Computed values

compound & symmetry & system & functional & remark & result \\
\hline
amorphous Al2O3 on amorphous InGaZn4O7 & - & O atom (bonded to 2 Al at 1.79 to 1.83 Å and 1 Zn at 2.11 Å; 4.1 Å from the defect's centre; 0.6 Å into the amorphous Al2O3 from the interface) at an O vacancy with 2 N in place of 2 O beside it (charge +2; 1.2 Å into the amorphous Al2O3 from the interface) in a stack & r2SCAN ΔSCF on HSE06 geometries & atoms' shifts narrowly missed their lab check; one small model of the interface; includes a wider rearrangement of the stack & ΔBE (O 1s, same atom, with defect minus without) 1.61 eV \\
amorphous InGaZnO4 generated with a cooling rate of 3 K/ps & - & O atom (neighbours Ga at 2.01 Å (which has 5 O), In at 2.06 Å (5 O), Zn at 2.10 Å (4 O), In at 2.19 Å (6 O); 3.85 Å from the defect) at interstitial H (charge -1; as H on metal; nearest metals In at 1.8 Å, Ga at 2.1 Å, Ga at 2.6 Å, Ga at 2.8 Å and Ga at 2.8 Å) & r2SCAN ΔSCF & not checked against measurements; a learned potential made the glass; usually not the lowest form at this charge; includes a lasting rearrangement of the glass; without the cell's charged background, about 0.2 eV higher per unit of positive charge & O 1s chemical shift in binding energy, referenced to the average of all O sites in the defect-free film -0.06 eV \\
bixbyite In2O3 & - & point defect As_O, charge +1, atom: O with 1 As at 1.88 Å and 2 In at 2.20 to 2.21 Å, 1.9 Å from the defect & r2SCAN ΔSCF & such values missed their lab check & ΔBE(O 1s) vs. defect-free bulk 1.15 eV; initial-state contribution to the O 1s core-level shift relative to the perfect crystal 1.31 eV; screening contribution to the O 1s binding-energy shift with respect to the pristine crystal -0.16 eV \\
amorphous HfO2 and amorphous SiO2 between TiN(001) electrodes with 1.7 more O per nm² & - & O atom (bonded to 2 Hf at 1.97 to 2.01 Å and 1 Ti at 2.04 Å; 2.0 Å into the amorphous HfO2 from the electrode's outer plane) in a stack & r2SCAN ΔSCF & atoms' shifts narrowly missed their lab check; one small model of the interface; the shift's zero is unsure by a few tenths of an eV & ΔBE(O 1s) vs. the mean in amorphous HfO2 at 3–5.5 Å from the metal -0.52 eV \\
amorphous In-Zn oxide (In:Zn = 2:1) & - & O atom (of a hydroxyl; neighbours Zn at 2.14 Å (which has 5 O), In at 2.17 Å (6 O), In at 2.22 Å (6 O); H at 0.980 Å; 0.98 Å from the defect) at interstitial H (charge +1; as a hydroxyl; nearest metals In at 2.6 Å, In at 2.6 Å, Zn at 2.7 Å, Zn at 2.8 Å and Zn at 3.0 Å) & HSE06 ΔSCF on r2SCAN geometries & a learned potential made the glass; includes a lasting rearrangement of the glass; without the cell's charged background, about 0.2 eV higher per unit of positive charge & O 1s chemical shift in binding energy, referenced to the average of all O sites in the defect-free film 1.89 eV \\
α-quartz SiO2 & - & point defect Nb_Si, charge +1, atom: O with 1 Si at 1.65 Å and 1 Nb at 1.83 Å, 1.8 Å from the defect & r2SCAN ΔSCF & such values missed their lab check & ΔBE(O 1s) vs. defect-free bulk 0.97 eV; initial-state contribution to the O 1s core-level shift relative to the perfect crystal 1.91 eV; screening contribution to the O 1s binding-energy shift with respect to the pristine crystal -0.94 eV \\
amorphous Ga-Zn-O with Ga:Zn = 1:5 & - & O atom (neighbours Ga at 1.87 Å (which has 4 O), Zn at 1.91 Å (3 O), Zn at 2.07 Å (4 O), Zn at 2.10 Å (4 O); 2.84 Å from the defect) at an O vacancy (charge +2; the missing O was bonded to 4 Zn; nearest metals Zn at 1.9 Å, Zn at 2.4 Å, Zn at 2.7 Å, Zn at 2.8 Å and Ga at 3.1 Å) & LAK ΔSCF on r2SCAN geometries & not checked against measurements; a learned potential made the glass; includes a lasting rearrangement of the glass; without the cell's charged background, about 0.2 eV higher per unit of positive charge & O 1s chemical shift in binding energy, referenced to the average of all O sites in the defect-free film 0.52 eV \\
HfSiO4 & I41/amd & vacancy of Hf, charge 0, atom: O with 1 O at 1.49 Å and 1 Si at 1.70 Å, 1.9 Å from the defect & PBEsol ΔSCF on r2SCAN geometries & such values missed their lab check; less sure, as charge may have moved towards the hole & ΔBE(O 1s) vs. defect-free bulk 1.64 eV \\
Ga2O3 in the amorphous state & - & O atom (neighbours Ga at 1.80 Å (which has 4 O), Ga at 1.87 Å (4 O), Ga at 1.93 Å (4 O); 2.11 Å from the defect) at an O vacancy holding one H (charge -1; as H on metal; the missing O was bonded to 3 Ga; nearest metals Ga at 1.6 Å, Ga at 1.9 Å, Ga at 2.4 Å, Ga at 3.2 Å and Ga at 3.5 Å) & LAK ΔSCF on r2SCAN geometries & not checked against measurements; a learned potential made the glass; metals trap two of the electrons, and in HSE06 such forms are almost never as stable as charge +1; without the cell's charged background, about 0.2 eV higher per unit of positive charge & O 1s chemical shift in binding energy, referenced to the average of all O sites in the defect-free film 0.07 eV \\
amorphous InGaZnO_x (In/Ga/Zn molar ratio 2/1/1) & - & O atom (neighbours Ga at 1.86 Å (which has 4 O), Ga at 1.92 Å (4 O), In at 2.12 Å (6 O), In at 2.62 Å (6 O); 2.42 Å from the defect) at interstitial H (charge -1; as H on metal; nearest metals Ga at 1.9 Å, In at 2.0 Å, Zn at 2.5 Å, In at 3.0 Å and In at 3.1 Å) & HSE06 ΔSCF on r2SCAN geometries & not checked against measurements; a learned potential made the glass; usually not the lowest form at this charge; without the cell's charged background, about 0.2 eV higher per unit of positive charge & O 1s chemical shift in binding energy, referenced to the average of all O sites in the defect-free film 0.39 eV \\
monoclinic HfO2 & - & point defect Ni_i, charge +2, atom: O with 1 Ni at 1.85 Å and 3 Hf at 2.14 to 2.20 Å, 1.9 Å from the defect & PBEsol ΔSCF on r2SCAN geometries & such values missed their lab check & ΔEB(O 1s) relative to the same site in the perfect lattice 1.19 eV; O 1s core-level binding energy shift relative to the average over O sites in the perfect crystal 0.95 eV \\
amorphous In-Zn-O with In:Zn = 1:3 & - & O atom (neighbours Zn at 1.90 Å (which has 4 O), Zn at 1.93 Å (4 O), In at 2.08 Å (5 O); 2.77 Å from the defect) at an O vacancy holding two H (charge 0; as two H on metals; the missing O was bonded to 1 In and 3 Zn; nearest metals Zn at 1.9 Å, Zn at 2.1 Å, Zn at 2.2 Å, In at 2.3 Å and Zn at 3.0 Å) & HSE06 ΔSCF on r2SCAN geometries & not checked against measurements; a learned potential made the glass & O 1s chemical shift in binding energy, referenced to the average of all O sites in the defect-free film -0.36 eV \\
wurtzite ZnO & P63mc & Bi on Zn's site, charge +1, atom: O with 3 Zn at 1.99 to 2.01 Å and 1 Bi at 2.21 Å, 2.2 Å from the defect & HSE06 ΔSCF on r2SCAN geometries & such values missed their lab check & ΔBE(O 1s) vs. defect-free bulk 0.42 eV \\
amorphous In-Ga-Zn oxide (In:Ga:Zn = 1:4:1) & - & O atom (neighbours Ga at 1.80 Å (which has 4 O), Ga at 1.92 Å (6 O), Ga at 1.93 Å (5 O)), defect-free, quenched sample 2 & HSE06 ΔSCF on r2SCAN geometries & not checked against measurements; a learned potential made the glass & O 1s chemical shift in binding energy, referenced to the average of all O sites in the defect-free film -0.41 eV \\
a-HfO2 on a-Al2O3 & - & O atom (bonded to 3 Al at 1.84 to 1.92 Å and 1 Hf at 2.53 Å; 1.3 Å into the amorphous Al2O3 from the interface) in a stack & PBEsol ΔSCF on HSE06 geometries & atoms' shifts narrowly missed their lab check; one small model of the interface; the band offset between the layers probably has the wrong sign & oxygen 1s binding energy minus its average over the interior of the amorphous HfO2 layer 0.81 eV; O 1s binding-energy shift in the initial-state approximation, referenced to the mean line inside the amorphous HfO2 layer 0.10 eV; ΔBE(O 1s) from final-state screening (vs. a-HfO2 interior average) 0.71 eV \\
bare W(110) & - & O atom (bonded to Mo, and to 2 W of the surface) of intact adsorbed MoO2Cl2, coverage 0.88 per nm² & PBEsol ΔSCF on r2SCAN+rVV10 geometries & not checked against measurements; partly dissociated, with a bond stretched by over 18%; at best metastable, as a reacted form is lower & chemical shift of the oxygen 1s binding energy relative to oxygen bonded to molybdenum in MoO2Cl2 vapour, corrected by adding the work function of the adsorbate-free surface -3.04 eV \\